Simulation summary

GaAlN₂ in #156, point defect Pb_Ga (site 1 of 2), with 25% lead; PBEsol (remark: doubtful: the moment doesn't fit the electron count, so bands are partly filled on this k-mesh); net spin moment of the cell 0.654 μB; largest spin moment on one atom 0.196 μB
Ga₆AsSb₅ in #25, point defect Zn_Ga (site 1 of 4), 1 in every 12 substituted; PET-OMat-S (machine-learned potential); substitution energy 0.28 eV
CeCo₂Si₂ in #139, (1 0 0)-oriented surface, film thickness 3.9 Å; PBE; work function 3.93 eV
LaCu2Pt3 in Cmmm; WC; density of states within about 0.4 eV of the Fermi level 0.448 states/eV per atom
Ba₂AlAs in #38, (0 1 0)-oriented surface, film thickness 12.7 Å; SevenNet-l3i5 (machine-learned potential); surface energy 0.36 J/m2
HfMoCN in #156; MACE-MPA-0 (machine-learned potential); volume 11.3 Å³/atom
ZnO in #216; PBE; formation energy -1.41 eV/atom [lab value: ZnO (wurtzite, P63mc): formation enthalpy -83.17 kcal/mol]
Ni₂GeSi in #26; PBEsol; lattice constant a 3.390 Å; lattice constant b 5.641 Å; lattice constant c 5.221 Å; density 7.256 g/cm³; mean distance to the nearest neighbour 2.292 Å; mean distance from Ni to its 10 nearest neighbours 2.505 Å